First-principles data

1. monoclinic Sn5CdO6 (Pm), constrained to the Sn5ZnO6 lattice: r2SCAN+D3(BJ) density of states within about 0.4 eV of the Fermi level 0.081 states/eV per atom